First-principles data

With transition-state theory on optB88-vdW//r2SCAN+rVV10, we obtain for the reaction Mo(PhEt)2 → C16H19Mo* + H* (by C-H scission; Mo(PhEt)2 = bis(ethylbenzene)molybdenum) at a full inhibitor layer of bis(dimethylamino)dimethylsilane (bound by SiMe2(NMe2)2 → SiC4H12N* + C2H6N*; 1.3 per nm²), less one molecule per cell, on bare tungsten(110) (cell footprint 1.48 nm², gas pressure set to 10 Pa) (remark: not checked against measurements; with estimated vibrations) a log10(k_rev/s⁻¹) at 250 °C of 3.6.
Calculations on the gas-phase dissociation GaMe(AsH3) → Ga(AsH3) + CH3 with ωB97M-V//ωB97X-D3(BJ) (remark: not checked against measurements) yield a bond dissociation energy (BDE) at 0 K of 2.66 eV.
Calculations on the reaction cyclo[CCHCH2CHCHCHCHCH]* → cyclo[CCCH2CHCHCHCHCH]* + H* on Cu(111) with r2SCAN+rVV10//rev-vdW-DF2 (remark: not checked against measurements) yield a ΔEr (each adsorbed species calculated separately) of 0.19 eV.
With RPBE, we obtain for atomic F adsorbed on bare Mo(110) (coverage 0.89 per nm²) a d_min(F_ads-Mo_surf) of 2.15 Å.
With HSE06 (partly with r2SCAN force constants) + T-matrix and Boltzmann transport, we obtain for a carbon dopant on an oxygen site in monoclinic HfO2 (defect of charge -2 on a 3-coordinated O site, orientation average, excluding phonon scattering by free carriers) (remark: the same calculation in r2SCAN missed its lab check on dopants that give free carriers; the defect's scattering is probably a little low; the host's anharmonic force constants fit less well than usual) a number density of defects degrading the 300 K lattice thermal conductivity by 10% of 5.2e+19 cm⁻³ and a number density of defects degrading the 300 K lattice thermal conductivity by 50% of 9.4e+20 cm⁻³.
Calculations on the reaction [C6H17N2Si]* + Ta(NMe2)5 → NMe2* + [C6H17N2Si]Ta(NMe2)4* (Ta(NMe2)5 = pentakis(dimethylamido)tantalum) at a full inhibitor layer of bis(dimethylamino)dimethylsilane (bound by SiMe2(NMe2)2 → SiC6H17N2* + ½ H2; 1.9 per nm²) on bare ruthenium(0001) (1.57 nm² of surface per supercell) with optB88-vdW//r2SCAN+rVV10 (remark: not checked against measurements; from a constrained structure, not a true saddle) yield a transition-state level, with the zero of energy at the separated reactants of 2.50 eV and an activation energy from the adsorbed state of 3.42 eV.
With transition-state theory on r2SCAN+rVV10, we obtain for the reaction SiH2Cl2(g) → SiH2Cl* + Cl* (dissociative adsorption) at the two atoms of one dimer (bare Si and bare Si) on H-terminated Si(001)-(2×1) except at the reaction site (slab model with a 2.36 nm² lateral cell) (remark: this method missed its lab check on barriers) a lg(r/s⁻¹) per free surface site, gas → TS, 1 Torr, 400 °C of 3.2, a lg(r/s⁻¹) per free surface site, gas → TS, 1 Torr, 600 °C of 2.8, a lg(r/s⁻¹) per free surface site, gas → TS, 1 Torr, 800 °C of 2.6, a lg(r/s⁻¹) per free surface site, gas → TS, 1 Torr, 1000 °C of 2.5, a log10 k_ads→TS (k in s⁻¹) at 400 °C of 11.5 and a log10 k_ads→TS (k in s⁻¹) at 600 °C of 11.6.
Calculations on the electron-impact fragmentation of AlCl(NH2)2 gas into the positive ion AlCl(NH2)⁺ and the negative ion NH2⁻ with ωB97M-V//ωB97X-D3(BJ) (remark: not checked against measurements) yield a 0 K thermochemical threshold energy of 11.15 eV.
With harmonic transition-state theory on optB88-vdW//rev-vdW-DF2, we obtain for the reaction Al(iPr-amd)I* → AlI* + iPr-amd* on Al/Ni-terminated NiAl(110) (iPr-amd: N,N'-diisopropylacetamidinate) (remark: the same calculation in rev-vdW-DF2 missed its lab check on barriers; a bond is so stretched that an adsorbate may be little more than its pieces; the saddle has no imaginary mode on a rigid slab; the barrier may be far too high, as the path may not begin at the reactant's lowest pose; DFT didn't follow the whole path) a log10(k1/s⁻¹), forward step, T = 200 °C of 0.9, a log10(k1/s⁻¹), forward step, T = 300 °C of 2.7 and a log10(k1/s⁻¹), forward step, T = 400 °C of 4.0.
With r2SCAN+rVV10, we obtain for an iron dopant on a cadmium site in wurtzite CdS (P63mc) a number of unpaired electrons in the +1 charge state of 5, a number of unpaired electrons in the 0 charge state of 4, a μ_Fe in the PAW sphere at defect charge state q = +1 of 3.75 μ_B and a μ_Fe in the PAW sphere at defect charge state q = 0 of 3.44 μ_B.
Calculations on Al(Me-amd)Cl2 adsorbed on Al-terminated θ-CuAl2(001) (Me-amd: N,N'-dimethylacetamidinate) with detailed balance with unit sticking on optB88-vdW//rev-vdW-DF2 (remark: the same calculation in rev-vdW-DF2 missed its lab check on binding energies) yield a log10 of the desorption rate constant in s⁻¹ at 200 °C of 0.5, a log10 of the desorption rate constant in s⁻¹ at 300 °C of 4.1 and a log10 of the desorption rate constant in s⁻¹ at 400 °C of 6.7.
With ωB97M-V//ωB97X-D3(BJ), we obtain for the gas-phase dissociative electron attachment e⁻ + C2F5CH2OH → CF3CFCH2OH⁻ + F (parent molecule: 2,2,3,3,3-pentafluoro-1-propanol) (remark: not checked against measurements) a 0 K thermochemical threshold energy of 3.16 eV.
With PW6B95-D3(BJ)//ωB97X-D3(BJ), we obtain for the product complex of the gas-phase protolysis Rh(CH2CHCHCH2)Cp + N2H4 → Rh(CH2CHCHCH2)(NH2NH) + CpH (singlet) (remark: not checked against measurements) an enthalpy relative to the separated reactants at 298 K of 99.8 kJ mol⁻¹.
With optB88-vdW//rev-vdW-DF2, we obtain for AlI2 adspecies on the Al termination of Al3Ta(110) (remark: the same calculation in rev-vdW-DF2 missed its lab check) a formation energy w.r.t. Al(s) + HI(g) + H2(g) of -3.48 eV.
With r2SCAN with half a core hole, we obtain for an O atom (neighbours Zn at 2.02 Å (which has 4 O), Zn at 2.04 Å (4 O), Zn at 2.05 Å (4 O), In at 2.20 Å (5 O); 2.07 Å from the defect) at an O vacancy (charge +2; the missing O was bonded to 1 In and 3 Zn; nearest metals Zn at 1.9 Å, In at 2.6 Å, Zn at 2.7 Å, Zn at 2.7 Å and Zn at 3.1 Å) in non-crystalline In-Zn oxide of metal composition In:Zn = 1:3 (1 eV line broadening, absolute energy scale set by the measured peak of ZnO) (remark: not checked against measurements; a learned potential made the glass) a X-ray absorption cross-section σ at O K-edge peak 1 of 3 of 1.17 Mb, an O K-edge XAS peak cross-section (peak 2 of 3) of 0.86 Mb and a maximum cross-section of the 3rd of 3 peaks in the O K-edge absorption spectrum of 0.66 Mb.
With ωB97X-D3(BJ), we obtain for the reactant complex of the gas-phase abstraction Ru(Me-amd)2(CO)2 + H → Ru(CH3NC(CH2)NCH3)(Me-amd)(CO)2 + H2 (doublet; Me-amd: N,N'-dimethylacetamidinate) a distance between the C and H atoms whose bond is broken in the reaction of 1.10 Å, a bond order (Mayer) of the C–H bond broken on going from reactants to products of 0.95, a H–H distance (bond formed in the reaction) of 3.20 Å and a MBO(H–H) for the bond made in the reaction of 0.00.
With ωB97X-D3(BJ), we obtain for gaseous V(SiH3)Cl3⁻ (triplet, anion of: trichloro(silyl)vanadium) a V–Si interatomic distance of 2.496 Å, a central atom–ligand distance d(V–Cl) of 2.239 Å, a min ∠Cl-V-Cl of 114 deg, a widest Cl–V–Cl angle of 115 deg and a θ_Cl-V-Si of 104 deg.
Experimentally, CSi (4H, P63mc) has a defect level above the valence band of 0.29 eV (single crystal, for B, acceptor, matched to 4.3 um infrared absorption peak) and a defect level above the valence band of 0.628 eV (single crystal, for B, acceptor). With HSE, we obtain for a boron dopant on a carbon site in 4H-CSi (quasi-cubic C site, spin moment 1 μB in charge state 0 and 0 μB in charge state -1) a transition level ε(0/-) measured from the VBM of 0.60 eV and a transition level ε(0/-) measured down from the CBM of 2.54 eV.
With LAK on r2SCAN geometries, we obtain for an O atom (bonded to 3 In and 1 Zn; 2.57 Å from the defect) at an O vacancy holding two H (charge 0; as two H on metals; the missing O was bonded to 4 In; nearest metals In at 2.1 Å, In at 2.3 Å, In at 2.3 Å, In at 2.5 Å and Zn at 3.5 Å) in underdense amorphous InGaZnO4 of density 5.53 g/cm³ (remark: such values missed their lab check; a learned potential made the glass; the structure isn't a minimum in HSE06) a ¹⁷O NMR quadrupolar coupling parameter C_Q of 2.92 MHz.
With a collision-limit estimate on ωB97M(2)//PBE0-D3(BJ), we obtain for the gas-phase reaction FeCpMe(CO)2 → FeMe(CO)2 + Cp (remark: not checked against measurements; far from the other functionals; a ground state's spin is unsure) a log10 k∞ (s⁻¹), upper bound, 200 °C of -41.2, a log10 k∞ (s⁻¹), upper bound, 300 °C of -30.1 and a log10 k∞ (s⁻¹), upper bound, 400 °C of -22.2.
With rev-vdW-DF2, we obtain for atomic F adsorbed on Co(0001) (remark: this method missed its lab check on binding energies) a free energy of adsorption with harmonic vibrational contributions at 200 °C and 10 Pa of -3.39 eV, a free energy of adsorption with harmonic vibrational contributions at 300 °C and 10 Pa of -3.18 eV and a free energy of adsorption with harmonic vibrational contributions at 400 °C and 10 Pa of -2.97 eV.
Calculations on gaseous LiH (name: lithium hydride) with binary-encounter-Bethe (BEB) theory on Hartree-Fock orbitals with an ωB97M-V threshold (remark: not checked against measurements) yield a maximum total electron-impact ionization cross section of 3.46 Å² and an electron energy at the ionization cross section maximum of 37 eV.
Calculations on an O atom (bonded to 1 In, 1 Ga and 1 Zn; to 2 In, 1 Ga and 1 Zn without the defect; 2.70 Å from the defect) at an O vacancy holding one H (charge -1; as H on metal; the missing O was bonded to 2 In and 2 Zn; nearest metals In at 2.1 Å, Zn at 2.2 Å, Zn at 2.3 Å, In at 2.4 Å and In at 2.8 Å) in a-InGaZnO (In:Ga:Zn = 4:2:3) with LAK on r2SCAN geometries (remark: such values missed their lab check; a learned potential made the glass; it may ionize in a larger cell; metals trap two of the electrons, and in HSE06 such forms are almost never as stable as charge +1) yield a ¹⁷O NMR quadrupolar coupling parameter C_Q of 4.67 MHz.
With ωB97M-V/SMD//B3LYP-D4 with 12 explicit outer waters, we obtain for the [GeF3]⁻ anion in water (trigonal pyramidal, spin multiplicity 1) a net IAO charge on the outer-sphere waters of -0.25 e.
Calculations on B33 NiZr (Cmcm) (at the r2SCAN equilibrium geometry, lattice constants ordered a < c < b) with r2SCAN + spin-orbit coupling (remark: the lattice has imaginary phonons at 295 K in one or more functionals) yield an average carrier speed at the Fermi level of 4.41 ×10⁵ m/s.
Calculations on the reaction [C7H17NO2Si]H* + MoCl5 → [C7H17NO2Si]MoCl4* + HCl at a full inhibitor layer of (3-aminopropyl)triethoxysilane (bound by APTES + H* → SiC7H18NO2* + C2H6O; 1.4 per nm²), less one molecule per cell, on amorphous SiO2 with 4.1 OH per nm² (1.45 nm² cell) with HSE06-D3(BJ)//r2SCAN+rVV10 (remark: not checked against measurements; one patch of a glass that a learned potential made; the separated products may be too high; the slab has a lower form) yield a reaction energy from the separated reactants to the separated products of -0.24 eV.
With scalar-relativistic PBE0, we obtain for a single gas-phase pair of neutral Li and Cu atoms (lowest electronic state found, relative to the separated-atom limit) (remark: not checked against measurements) an interaction energy ΔE_int at 0.07 Å of 10675.6 eV, an interaction energy ΔE_int at 0.1 Å of 6258.3 eV, an interaction energy ΔE_int at 0.125 Å of 4374.6 eV, an interaction energy ΔE_int at 0.15 Å of 3198.6 eV, an interaction energy ΔE_int at 0.2 Å of 1840.8 eV and an interaction energy ΔE_int at 0.25 Å of 1128.2 eV.
With ωB97M-V//ωB97X-D3(BJ), we obtain for gaseous CuF(dmap) (name: (1-dimethylamino-2-propoxo)fluorocopper) (remark: not checked against measurements; the double hybrid and the other functionals disagree) an electron affinity at the fixed neutral geometry of 1.13 eV and an anion VDE of 2.55 eV.
With RPBE//r2SCAN+rVV10, we obtain for the reaction GaH(g) + NH2* → NH(GaH2)* (insertion in a surface bond) at a surface Al atom on H/AlN(0001), with the reaction site excluded from the H coverage (θ_H = 0.75 ML, neighbouring Al site occupied by H, cell area 1.00 nm²) (remark: not checked against measurements; the surface rearranged as it relaxed) a binding energy before reaction (negative if bound) of -1.98 eV and an energy of the product relative to the separated reactants of -1.34 eV.
With ωB97M-V//ωB97X-D3(BJ), we obtain for gas-phase bond cleavage in SiH2F2⁻ yielding SiHF2 + H⁻ (remark: not checked against measurements; the ion is at best metastable) a dissociation energy D_0 of 2.50 eV.
Calculations on the dissociation of adsorbed AlH into adsorbed Al and H on Ir(111) with r2SCAN+rVV10//rev-vdW-DF2 (remark: this method puts whole depositions too far uphill) yield a ΔEr (each adsorbed species calculated separately) of -0.06 eV.
With PBE0-D3(BJ)/SMD//B3LYP-D4 with 12 explicit outer waters, we obtain for the aqueous equilibrium [PtCl3(OH)(H2O)2] ⇌ [PtCl3(OH)2(H2O)]⁻ + H⁺ (remark: the same calculation in ωB97M-V/SMD missed its lab check; the method's mean absolute error on like measurements is 2.2 log units; a species may have a lower form) an acid ionization constant (pK_a) at 25 °C of 2.5.